Simulation summary

Q: What does DFT-r2SCAN give for monoclinic MgH4C4O6 [C2/c, No. 15]?
A: The formation energy is -1.16 eV per atom.

Q: What does DFT-r2SCAN give for trigonal La2PdPt3Ga2 [P3m1, No. 156]?
A: The formation energy is -1.03 eV per atom.

Q: What does DFT-r2SCAN give for Y2Fe2Ir3B4 [Fmmm]?
A: The formation energy is -0.64 eV per atom.

Task: estimate the r2SCAN+rVV10 result for AcNb6Cl18 [R-3].
Answer: formation energy -1.81 eV per atom

Task: estimate the DFT-r2SCAN result for BaTi(AsO4)2 [P-3].
Answer: formation energy -2.27 eV per atom

Q: What does r2SCAN+rVV10 give for tetragonal La2SbN [P4/nmm, No. 129]?
A: The formation energy is -1.61 eV per atom.

Task: estimate the DFT-r2SCAN result for tetragonal Ba2Pd4CuGa3 [P-4m2, No. 115].
Answer: formation energy -0.60 eV per atom

Task: estimate the DFT-r2SCAN result for orthorhombic YCu6Zn6 [Immm, No. 71].
Answer: formation energy -0.20 eV per atom

Task: estimate the r2SCAN+U result for rhombohedral Na2CdNiCl6 [R3, No. 146].
Answer: formation energy -1.51 eV per atom

Q: What does r2SCAN+rVV10 give for rhombohedral RbK2AsCl6 [R3, No. 146]?
A: The formation energy is -1.70 eV per atom.

Task: estimate the r2SCAN+rVV10 result for orthorhombic RbMgNpTe3 [Cmcm, No. 63].
Answer: formation energy -1.29 eV per atom

Q: What does r2SCAN+rVV10 give for Cs2RuCl6 [Fm-3m]?
A: The formation energy is -1.62 eV per atom.